First-principles data

1. AgTlI2 [I4/mcm, #140]: DD-r2SCANH theoretical E_g (direct) 2.768 eV